Q: What does r2SCAN+U give for RbMnPaO5 in Cc?
A: The electron density-of-states effective mass is 5.1 m₀, the effective DOS Nc (T = 300 K) is 2.9e+20 cm⁻³, the ΔE to next CB (same spin) is 0.00 eV, the separation between the spin-up and spin-down conduction band minima is 1.56 eV, the effective mass of holes is 6.1 m₀ and the DOS effective mass m*_DOS (holes) is 5.3 m₀.